First-principles data

Crystal; Case; Theory; Remark; Shortest axis of the pseudocubic unit cell [Å]; Intermediate pseudocubic lattice parameter [Å]; Maximum pseudocubic lattice parameter [Å]
Ca:Hf0.5Zr0.5O2, tetragonal P42/nmc, 3.12% cation-site substitution with 1.56% compensating and 1.56% additional uncompensated O-site vacancies; stress-free, one quasi-random Zr16Hf15CaO62 cell; HSE06; not checked against measurements; 5.076; 5.079; 5.180
ZrO2 (polar orthorhombic Pca2₁) doped with Ga on 12.5% of the cation sublattice and charge-balanced by vacancies on 3.12% of O sites; clamped to the polar phase's (111) plane at +2% biaxial strain, in its own lowest orientation, one quasi-random Zr28Ga4O62 cell; r²SCAN; "not checked against measurements; the best-oriented polar phase is strongly distorted"; 5.075; 5.141; 5.314
ZrO2, polar orthorhombic phase (Pca21); clamped to the polar phase's (101) plane at +1% biaxial strain, in its own lowest orientation; PBEsol; not checked against measurements; 5.062; 5.101; 5.276
Pbcn-phase HfO2 with Tm substituting 6.25% of the cations, compensated by O vacancies at 1.56% of O sites; stress-free, one quasi-random Hf30Tm2O63 cell; r²SCAN+rVV10; not checked against measurements; 4.950; 5.202; 5.659
(Sr, Nb) co-doped monoclinic ZrO2 (P21/c) with 3.12% Sr and 6.25% Nb on the cation sites; stress-free, one quasi-random Zr29Nb2SrO64 cell; r²SCAN; not checked against measurements; 5.157; 5.233; 5.330
antipolar orthorhombic (Pbca) HfO2 with La on 12.5% of the cation sites and compensating vacancies on 3.12% of the O sites, with the dopants filling adjacent cation planes in turn, normal to the polar phase's c axis; stress-free, Hf28La4O62 cell; PBEsol; not checked against measurements; 5.076; 5.137; 5.237
antipolar Pbca-HfO2 with 12.5% of the host cations replaced by scandium and 3.12% of the oxygen sites left vacant to compensate; clamped to the polar phase's (111) plane at -2% biaxial strain, in its own lowest orientation, one quasi-random Hf28Sc4O62 cell; PBEsol; not checked against measurements; 4.983; 5.039; 5.152
antipolar orthorhombic (Pbca) Hf0.5Zr0.5O2 with Y on 9.38% of the cation sites and V on 9.38% of the cation sites; stress-free, one quasi-random Hf13Zr13Y3V3O64 cell; LDA; not checked against measurements; 4.955; 5.013; 5.180
antipolar Pbca phase of HfO2 with Y and W substituted on 12.5% and 6.25% of the cation sites, respectively; stress-free, one quasi-random Hf26Y4W2O64 cell; PBEsol; not checked against measurements; 5.023; 5.076; 5.240
antipolar orthorhombic (Pbca) HfO2 with La on 6.25% of the cation sites and compensating vacancies on 1.56% of the O sites; clamped to the polar phase's (111) plane at -2% biaxial strain, in its own lowest orientation, one quasi-random Hf30La2O63 cell; PBEsol; not checked against measurements; 4.982; 5.049; 5.212
polar orthorhombic (Pca21) ZrO2 with Ce on 12.5% of the cation sites; clamped to the polar phase's (001) plane at -2% biaxial strain, in its own lowest orientation, one quasi-random Zr28Ce4O64 cell; r²SCAN; not checked against measurements; 5.021; 5.217; 5.348
antipolar Pbca-HfO2 with 6.25% of the host cations replaced by lutetium and 1.56% of the oxygen sites left vacant to compensate; clamped to the polar phase's (111) plane at 0% biaxial strain, in its own lowest orientation, one quasi-random Hf30Lu2O63 cell; r²SCAN; not checked against measurements; 5.022; 5.091; 5.240
ZrO2 (polar orthorhombic Pca2₁) doped with Er on 6.25% of the cation sublattice and charge-balanced by vacancies on 1.56% of O sites; clamped to the polar phase's (111) plane at -2% biaxial strain, in its own lowest orientation, one quasi-random Zr30Er2O63 cell; r²SCAN; not checked against measurements; 5.063; 5.095; 5.245
antipolar Pbca phase of ZrO2 with Ba and Mo substituted on 6.25% and 6.25% of the cation sites, respectively; stress-free, one quasi-random Zr28Ba2Mo2O64 cell; PBEsol; not checked against measurements; 5.076; 5.121; 5.266
(Sc, V) co-doped monoclinic HfO2 (P21/c) with 6.25% Sc and 6.25% V on the cation sites; stress-free, one quasi-random Hf28Sc2V2O64 cell; r²SCAN; not checked against measurements; 5.088; 5.145; 5.315
(Mg, Nb) co-doped monoclinic HfO2 (P21/c) with 6.25% Mg and 12.5% Nb on the cation sites; stress-free, one quasi-random Hf26Nb4Mg2O64 cell; r²SCAN; not checked against measurements; 5.087; 5.160; 5.275